Calculations on the gas-phase silylation Mo((CH3)3CN)2Cl2 + Si2H6 → Mo((CH3)3CN)2(SiH3)Cl + SiH3Cl with transition-state theory with Eckart tunneling on r2SCAN-D4//ωB97X-D3(BJ) (remark: not checked against measurements) yield a log₁₀ of the rate coefficient in cm³ molecule⁻¹ s⁻¹ at 100 °C in the high-pressure limit of -34.0, a log₁₀ of the rate coefficient in cm³ molecule⁻¹ s⁻¹ at 200 °C in the high-pressure limit of -30.2, a log₁₀ of the rate coefficient in cm³ molecule⁻¹ s⁻¹ at 300 °C in the high-pressure limit of -27.7 and a log₁₀ of the rate coefficient in cm³ molecule⁻¹ s⁻¹ at 400 °C in the high-pressure limit of -25.8.

Calculations on H at an interstitial site neighboring a Fe dopant on a Ga site in gallium(III) nitride (GaN) (total magnetic moment 5 μB for q = +1 and 4 μB for q = 0, metastable configuration at q = 0) with DD-r2SCAN (remark: a lower electronic state was found; such barriers missed their lab check, and real ones can be far lower) yield a Marcus activation energy for electron capture by the defect in charge state +1 of 0.31 eV, a classical hole capture barrier at charge 0 from the configuration coordinate diagram of 0.88 eV and a Marcus activation energy for hole capture by the defect in charge state 0 of 0.27 eV.

Calculations on Ti diffusion within the Σ5 symmetric tilt grain boundary with (210) boundary plane and [001] tilt axis in fcc Al with DFT-PBEsol (remark: the same calculation in r2SCAN missed its lab check; may depend on the cell's width) yield a sum of migration energy along [001] and any defect formation energy of 1.30 eV, a sum of migration energy along [1-20] and any defect formation energy of 1.42 eV, a change in diffusion activation energy from bulk to boundary (direction of lowest activation energy) of -0.97 eV and a Qgb,min − Q_bulk + E_seg of -1.09 eV.

Calculations on a Ge dopant on an Al site neighboring a Ca dopant on an Al site in aluminium nitride (AlN) (-1 charge state, S = 1/2, symmetry close to C1) with hybrid DFT (HSE06) (remark: this charge is never the stable one) yield a total aluminum spin population of 0.18 electrons, a total calcium spin population of 0.00 electrons, a total germanium spin population of 0.29 electrons and a total nitrogen spin population of 0.53 electrons.

Calculations on a Ti dopant on a Zr site neighboring a C dopant on an O site in m-zirconium oxide (charge -1, spin 1/2, on the O site with 4 Zr at a mean 2.21 Å, about C1 symmetry, nucleus: O with 3 Zr at 2.05 to 2.17 Å, 2.98 Å from the atom with the most spin) with hybrid DFT (HSE06) (remark: this charge is never the stable one) yield a Np↑ − Np↓ in the atom's PAW sphere of 0.016 electrons.

Calculations on C-doped monoclinic Hf0.5Zr0.5O2 (P21/c) with C on 1.56% of anion sites and charge-compensating vacancies on 1.56% of O sites (zero stress, one Hf16Zr16CO62 special quasirandom structure (SQS)) with HSE06 on r2SCAN+rVV10 geometries (remark: not checked against measurements) yield a calculated VBM–CBM gap (counting any defect levels) of 3.69 eV.

With rev-vdW-DF2, we obtain for inward diffusion of O at the Si/Ti-terminated C54-TiSi2(131) surface (axes a < b < c, 1.4 O atoms/nm², from its most stable site up to 2.15 Å deep to that 2.15 to 4.3 Å deep) (remark: not checked against measurements; run without spin, though it may be magnetic; a lower route may have been missed; not the effective barrier, as the route passes a lower minimum that would trap the atom) a transition-state energy relative to the initial state, excluding zero-point energy of 1.10 eV.

Calculations on an O atom (bonded to 3 In and 1 Ga; 2.55 Å from the defect) at interstitial H (charge -1; as H on metal; nearest metals Ga at 1.6 Å, Ga at 2.9 Å, In at 2.9 Å, In at 3.0 Å and Ga at 3.2 Å) in amorphous In-Ga-O with In:Ga = 3:1 with HSE06 on r2SCAN geometries (remark: such values missed their lab check; a learned potential made the glass; usually not the lowest form at this charge) yield a ¹⁷O C_Q of 1.56 MHz.

With DFT (r2SCAN), we obtain for Al on Zn's site next to a vacancy of Te in ZnTe (F-43m) (charge +1, Cs symmetry, local vibrational mode: the 3rd highest of 4) (remark: the structure may be metastable in r2SCAN) a fractional contribution of the defect's aluminum atom to the kinetic energy of the mode of 0.82, a greater of the fractional contributions to the mode kinetic energy from the 2 Te neighbours 2.70 Å away from the Al of the defect of 0.05, a squared amplitude of the normalised mass-weighted eigenvector on a Te atom 2.70 Å from the defect Al, smaller of 2 such values of 0.05 and an angle between ⟨100⟩ and the displacement of the defect Al atom of 6 degrees.

With LAK on r2SCAN geometries, we obtain for a Ga atom (bonded to 4 O at 1.82 to 1.92 Å) (the higher in coupling of 2 such) in amorphous Ga-Zn-O with Ga:Zn = 2:1 (no defects, quench #7) (remark: such values missed their lab check; a learned potential made the glass) a C_Q(⁷¹Ga) of -10.4 MHz.

With DFT (r2SCAN), we obtain for Hf on Al's site next to interstitial H in theta-Al2O3 (C2/m) (in its lowest form at each charge) (remark: the pair may not be bound; not checked against measurements) a relaxation volume ΔV_rel of the +2 charge state, Fermi energy at the valence band edge of 14.4 Å³, a relaxation volume in charge state +2 with the Fermi level at the conduction band minimum of 28.8 Å³, a strain derivative of the defect formation energy, dE_f/dε, for biaxial tension in the (001) plane, q = +2, EF at the VBM of -284 meV/% and a strain sensitivity of the charged-state formation energy at the VBM, q = +2, uniaxial tensile stress along [100], signed per unit tensile strain of -72 meV/%.

Calculations on a Pt dopant on a N site in molybdenum mononitride (MoN) (Pnma, no. 62) with RPBE on r2SCAN geometries (remark: not checked against measurements; the perfect host can distort, which makes this less sure) yield a solution energy of Pt relative to bulk Pt and N2 of 5.09 eV.